* orthorhombic HfZrTi<sub>2</sub>S<sub>8</sub> (space group Cmm2), +2% equibiaxial strain in (001): GFN1-xTB (tight binding) volume 20.8 Å³ per atom